First-principles data

compound, symmetry, method, wavenumber of the lowest-lying optical phonon at the Brillouin zone centre (negative if imaginary) [cm⁻¹]
tin tantalum zirconium oxide (Sn2TaZrO6), "R3m, no. 160", MACE-MPA-0 (machine-learned potential), 60.20